When a surface Hf atom (bonded to 5 O and F, and to Ru of the adsorbate; 3.3 Å below the adsorbate-free surface's top heavy atom) beside intact adsorbed RuCp2 on amorphous HfO2 with 6.7 F per nm² (coverage 0.84 per nm²) is calculated with HSE06 ΔSCF on r²SCAN+rVV10 geometries (remark: its lab check passed, but had no case like this; one small patch, and a learned potential made the glass; the surface is metastable, as it has a lower form; less sure for a transition metal in a compound), the XPS chemical shift of Hf 4f7/2 from the substrate component is 0.74 eV.